DFT results

| compound | space group | case | theory | remark | formation enthalpy [eV/atom] |
|---|---|---|---|---|---|
| tetragonal magnesium iridium silicide (Mg₂Ir₂Si) | P4/mbm | - | r2SCAN+SOC | - | -0.57 |
| ScIrSn | P-62m | - | vdW-DF-cx | doubtful: it includes the strain energy of another functional's geometry | -0.80 |
| cubic Nb₄SbSe₈ | F4̄3m | - | HSE06 | doubtful: it includes the strain energy of another functional's geometry | -0.78 |
| tetragonal Nb₅Mo₄Al intermetallic | P4/mmm | - | r2SCAN-L | doubtful: it includes the strain energy of another functional's geometry | -0.16 |
| orthorhombic B₃P₂N | Cmcm | - | r2SCAN+rVV10 | - | -0.37 |
| Ca3Pd2In3Ge | P-62m | - | HSE06 | doubtful: it includes the strain energy of another functional's geometry | -0.66 |
| monoclinic AuCu₄Ag₂In₂ intermetallic | C2/m | - | r2SCAN+SOC | - | 0.00 |
| TaTe2 | R3m | sheet, 1 layer | r2SCAN+rVV10 | doubtful: it includes the strain energy of another functional's geometry | -0.30 |
| triclinic InGaAl₁₀N₁₀As₂ | P1 | - | PET-OMat-S (machine-learned potential) | - | -0.91 |
| tetragonal cesium silver bromide (CsAgBr₂) | P4/nmm | - | LDA | doubtful: it includes the strain energy of another functional's geometry | -1.24 |
| Ru2Co3Al5 | P4/mmm | - | HSE06 | doubtful: it includes the strain energy of another functional's geometry | -0.60 |
| orthorhombic In₂Al₂PSb₃ | Cmm2 | - | HSE06 | - | -0.27 |